First-principles data

We ran PBE0-D3(BJ)//ωB97X-D3(BJ) on the gas-phase dissociation BCl(NMe2)2 → B(NMe2)2 + Cl (remark: not checked against measurements) and found that its bond dissociation energy at 0 K is 5.13 eV.

We ran ωB97X-D3(BJ) on the gas-phase ligand-exchange TS for WF6 + BCl3 → WClF5 + BCl2F (singlet pathway, elementary step 2 of 2) and found that its W-F distance (bond that the reaction breaks) is 2.36 Å, its W-F Mayer bond order (bond that the reaction breaks) is 0.22, its B-Cl distance (bond that the reaction breaks) is 2.24 Å, its B-Cl Mayer bond order (bond that the reaction breaks) is 0.48, its W-Cl distance (bond that the reaction forms) is 2.43 Å and its W-Cl Mayer bond order (bond that the reaction forms) is 0.80.

When an O atom (bonded to 2 In and 2 Zn at 2.02 to 2.23 Å) in a-InGaZnO (In:Ga:Zn = 1:1:2) (pristine structure from quench run 4) is calculated with r2SCAN with semicore states (remark: such values missed their lab check; a learned potential made the glass; the sign means little, as η is near 1), the quadrupole coupling C_Q of ¹⁷O is -1.84 MHz.

We ran ωB97M-V//ωB97X-D3(BJ) on the gas-phase dissociation SiH2=NH⁻ → SiHNH + H⁻ (parent molecule: silanimine) (remark: not checked against measurements) and found that its dissociation energy at 0 K is 3.02 eV.